DFT (r2SCAN) gives Hf2BN (Cmcm) a modulus of elasticity in shear of 148 GPa and a Young's modulus of 365 GPa.
DFT (r2SCAN) gives hexagonal TcRu$_3$ (P6$_3$/mmc) a modulus of elasticity in shear of 207 GPa and a Young's modulus of 516 GPa.